Computed values

[DD-r²SCANH with spin-orbit coupling] Lu2HfO4S (space group Cmc2_1): energy by which the lowest direct gap exceeds the band gap with the DD-r2SCANH functional = 0.00 eV